Sr2La2Ag2SeS5 in Cm, monoclinic by DFT-LDA (remark: doubtful: it includes the strain energy of another functional's geometry) => mixing energy relative to SrLaAgSe3 and SrLaAgS3 in the C2/m structure 11.58 meV/atom
Sr2La2Ag2Se5S in C2/m, monoclinic by HSE06 hybrid DFT (remark: doubtful: it includes the strain energy of another functional's geometry) => mixing energy relative to SrLaAgSe3 and SrLaAgS3 in the C2/m structure 8.501 meV/atom